## Na₇W in Pm3̄
PET-OMAD-S (machine-learned potential) results
ΔE_mix vs. Pm3̄n Na and Pm3̄n W: 870.4 meV/atom

## Na₃W₅ in R32
PBE+rVV10L results
remark: doubtful: it includes the strain energy of another functional's geometry
ΔE_mix vs. Pm3̄n Na and Pm3̄n W: 1370 meV/atom